{"compound": "Hg3MgSe4", "space_group": "P-43m", "method": "r²SCAN with spin-orbit coupling", "r²SCAN valence-band split-off gap Δ_so [eV]": 0.269, "VBM spin splitting (r2SCAN) [meV]": 11, "r2SCAN spin splitting at the conduction band minimum [meV]": 0.000, "r²SCAN linear spin-splitting constant α_CBM [eV Å]": 0.00, "r2SCAN Rashba fraction of the CBM spin texture [%]": 0.00}